Computed values

At the PBEsol ΔSCF on r2SCAN+rVV10 geometries level, an F atom (in F5W; bonded to W; one of 5 alike) of the adsorbed product of the step O-H* + WF6 → O-WF5* + HF on (OH + H)/AlN(101̄0) (one Al-OH bond per top Al, one N-H bond per top N) (coverage 1.08 per nm²) (remark: its lab check passed, but had no case like this; the surface is metastable, as it has a lower form; the product may have lower forms) shows a binding energy Eb of the fluorine 1s level with respect to the vacuum level of the surface without adsorbates (calibrated to one measured line) of 690.81 eV.
According to HSE06 ΔSCF on r2SCAN+rVV10 geometries, an F atom (bonded to C; one of 6 alike) of intact adsorbed hexafluoroacetylacetone (enol) on aminated monoclinic HfO₂(001) slab with 3.8 NH₂ and 3.8 OH per nm², both in bridge sites (coverage 0.95 per nm²) (remark: its lab check passed, but had no case like this; the surface is metastable, as it has a lower form; at best metastable, as a reacted form is lower; a bond of the surface opens) has a binding energy Eb of the fluorine 1s level with respect to the vacuum level of the surface without adsorbates (calibrated to one measured line) of 692.65 eV.
According to HSE06 ΔSCF on r2SCAN+rVV10 geometries, an F atom (in F3W; bonded to W, and to Si of the surface) of the adsorbed product of the step WF5* → WF4* + F* (earlier: WF6 dissociates at its bond to F) on bare β-Si3N4(0001) (coverage 0.67 per nm²) (remark: its lab check passed, but had no case like this; the surface is metastable, as it has a lower form; the product may have lower forms) has a binding energy Eb of the fluorine 1s level with respect to the vacuum level of the surface without adsorbates (calibrated to one measured line) of 692.12 eV.
According to r2SCAN ΔSCF on r2SCAN+rVV10 geometries, an F atom (bonded to Si of the surface) of adsorbed atomic F on α-cristobalite SiO₂ (101) with silanol number αOH = 4.9 nm⁻² (single silanols) (coverage 0.61 per nm²) (remark: its lab check passed, but had no case like this; at best metastable, as a reacted form is lower; a bond of the surface opens) has a binding energy Eb of the fluorine 1s level with respect to the vacuum level of the surface without adsorbates (calibrated to one measured line) of 692.33 eV.
At the PBEsol ΔSCF on r2SCAN+rVV10 geometries level, an F atom (bonded to 2 Ga of the surface; one of 3 alike) of reacted NF3 (split into NO (with O from the slab, with no bond to the surface) and 3 × F (on Ga)) on beta-Ga₂O₃ (010) (clean surface) (coverage 0.73 per nm²) (remark: its lab check passed, but had no case like this; the surface is metastable, as it has a lower form; other products may be lower) shows a binding energy Eb of the fluorine 1s level with respect to the vacuum level of the surface without adsorbates (calibrated to one measured line) of 691.04 eV.
According to HSE06 ΔSCF on r2SCAN+rVV10 geometries, an F atom (in F5W; bonded to W, and to La of the surface) of the adsorbed product of the step O-H* + WF6 → O-WF5* + HF on hydroxylated hexagonal La2O3(0001), with 10.0 OH per nm² (coverage 0.83 per nm²) (remark: its lab check passed, but had no case like this; one of several forms of this termination; the surface is metastable, as it has a lower form; the product may have lower forms; a little less sure, as it converged slowly) has a binding energy Eb of the fluorine 1s level with respect to the vacuum level of the surface without adsorbates (calibrated to one measured line) of 687.60 eV.
At the HSE06 ΔSCF on r2SCAN+rVV10 geometries level, an F atom (in HF, which has no bond to the surface; bonded to H; donating an H bond to F) of reacted F2 (split into HF (with H from the slab, with no bond to the surface) and F (on Ge)) on H-terminated Ge(100)-(2×1) (one H per dimer atom) (coverage 0.78 per nm²) (remark: other products may be lower) shows a binding energy Eb of the fluorine 1s level with respect to the vacuum level of the surface without adsorbates (calibrated to one measured line) of 690.59 eV.
At the PBEsol ΔSCF on HSE06 geometries level, an added F atom (bonded to 1 Ge at 1.73 Å; 0.7 Å into the amorphous GeO2 from the interface) at a Ge dangling bond (backed by two Ge and one O) with added F (charge 0; 0.1 Å into the Ge from the interface) in a stack of GeO₂/Ge(001) (remark: atoms' shifts narrowly missed their lab check; one small model of the interface) shows a F 1s BE (vs. Ge VBM, calibrated to one measured peak) of 684.31 eV.